Simulation summary

1. NaLi$_2$Sb in Fm$\bar{3}$m, No. 225, start: r²SCAN: G0W0 from r²SCAN smallest direct energy gap from single-shot GW with r²SCAN orbitals and eigenvalues 2.94 eV, direct QP gap minus fundamental QP gap (G_0W_0 from r2SCAN) 1.14 eV
2. gurimite (Ba$_3$V$_2$O$_8$): HSE calculated min. direct gap 5.64 eV, calculated density 5.15 g/cm3, signed distance to the hull of all other phases (positive above) -124 meV atom⁻¹; vs measured: optical gap 4.0 eV (rhombohedral, fundamental absorption boundary, optical absorption), density 5.2 g/cm³ (Sr3(PO4)2 type, single crystal, X-ray density, X-ray diffraction)
3. Bi$_3$Mn$_2$SbS$_8$ in Cm, No. 8: r²SCAN+rVV10 atomic volume 23.2 Å³/atom
4. Fe$_2$Co$_2$NiAl$_5$ in R3m, No. 160: r²SCAN (remark: the magnetic order is undecided) highest magnetic moment on any atom 2.60 μB, μ_0M_s 0.00 T, absolute value of the spin polarization at E$_F$ 0.00 %, E(lowest non-FM order) − E(FM) -3 meV per magnetic atom
5. CsReSiN$_4$ in P$\bar{3}$m1, No. 164: r²SCAN+rVV10 atomic volume 17.1 Å³/atom
6. Lu2SeS2 in Pbcn: r²SCAN+rVV10 shear modulus G 32 GPa, tensile modulus 85 GPa
7. huanzalaite (MgWO$_4$), hydrogen interstitial: derived from HSE06, and from the study of a defect (r²SCAN, against HSE06's band edges, with one trapped carrier's self-interaction removed), and from the study of a defect (r²SCAN, against HSE06's band edges) E$_{form}$(H⁺) at the H donor level 1.25 eV
8. PaAs in Fm$\bar{3}$m, No. 225: GGA-PBEsol bulk modulus B$_0$ 128 GPa
9. Sr$_5$O$_4$Te in Cmmm, No. 65: r²SCAN magnetic moment per atom 0.00 μB per atom
10. BaCa$_2$O$_3$ in P$\bar{3}$m1, No. 164: HSE calculated min. direct gap 4.07 eV, calculated band gap including spin-orbit coupling 3.84 eV
11. NdCrB$_4$ in Pbam, No. 55: r²SCAN calculated density 6.29 g/cm3, total DOS at the Fermi energy 0.054 per eV per atom
12. (311)-oriented Pt$_6$CuTe surface in Fm$\bar{3}$m, No. 225: r²SCAN+rVV10 specific surface energy 1.20 J/m2